Computed values

When the C-Ge pair (C_i–Ge_C) in diamond (carbon) (charge -2, atom: Ge with 5 C at 1.80 to 2.05 Å, part of the defect) is calculated with r2SCAN ΔSCF (remark: such values missed their lab check; one k-point can split like atoms by about 0.3 eV), the Ge 2p core-level binding energy shift relative to substitutional Ge on the C site in charge state 0 is -2.64 eV, the initial-state contribution to the Ge 2p core-level shift relative to substitutional Ge on the C site in charge state 0 is -2.61 eV and the final-state relaxation contribution to the Ge 2p BE shift (reference: Ge on the C sublattice at charge 0) is -0.03 eV.

We ran PBEsol ΔSCF on r2SCAN geometries on the F-S pair (F_i–S_Ge) in germanium (at the measured lattice, charge -1, atom: Ge with 1 F at 1.85 Å and 3 Ge at 2.42 to 2.47 Å, 1.8 Å from the defect) (remark: such values missed their lab check; one k-point can split like atoms by about 0.3 eV) and found that its ΔBE(Ge 2p) vs. defect-free bulk is 0.25 eV.